| Formula | Space group | Case | Functional | Result |
|---|---|---|---|---|
| Ca3Mg2Ni13 | R-3m | - | r2SCAN | shear modulus 58 GPa; Young's modulus 150 GPa |
| Au4CaSn12 | Im-3 | (110) slab | r2SCAN | work function 4.51 eV |
| FeNiAs4 | P21/c | (001) surface | r2SCAN | surface energy 0.82 J/m2 |
| Bi4Cs2Se7 | P21/m | - | r2SCAN+rVV10 | bulk modulus 32 GPa |